Compound; Symmetry; System; Method; Optical absorption coefficient at 589 nm including spin-orbit coupling [per μm]; Upper limit of solar power conversion efficiency (PCE) for a 500 nm film with SOC included [%]; High-frequency dielectric constant in the independent-particle approximation with spin-orbit coupling
monoclinic Bi2AuGeSe5; P2/m, monoclinic; gap: own, wavelength: 589, thickness: 500; r2SCAN with spin-orbit coupling, by independent particles and with the shift to r2SCAN+rVV10's gap; 57.76; 3.6; 27.08